Computed values

Compound	Case	Functional	Remark	ΔZPVE on adsorption [eV]	net charge of the adsorbed species by Bader analysis [e]	Adsorption-induced work function change at a coverage of one adsorbate per 1.93 nm² [eV]	top harmonic vibrational frequency of the adsorbed species [1/cm]
Ni(iPr-amd)2 adsorbed on Al-terminated Ni2Al3(10-11)	iPr-amd: N,N'-diisopropylacetamidinate	rev-vdW-DF2	some starts fell apart, so it may be short-lived	0.01	-3.24	-1.04	3071